crystal & case & theory & remark & log10 of the uptake rate on NH-covered TiN over that on SiOCH (250 °C) & log10 of the uptake rate on NH-covered TiN over that on SiOCH (350 °C) \\
\hline
TiN(111), with a full layer of NH in the places of the next N versus methylated amorphous SiO2 (a model of SiOCH), with 2.8 Si-CH3 and 1.4 OH per nm² & initial uptake of bis(ethylcyclopentadienyl)ruthenium after the inhibitor (dimethylamino)trimethylsilane (100 Pa; a layer with a one-molecule gap in each cell wherever it stays, which leaves SiOCH with none), precursor at 10 Pa & transition-state theory on rev-vdW-DF2//r2SCAN+rVV10 (no better than guessing on published processes) & this method missed its lab check on sticking probabilities; first steps on ideal surfaces, not a film's selectivity; one patch of a glass that a learned potential made; the slab may have a lower form; this approach missed its lab check on selectivity; uptake on NH-covered TiN may be too low; uptake on SiOCH may be too high & -7.3 & -6.6 \\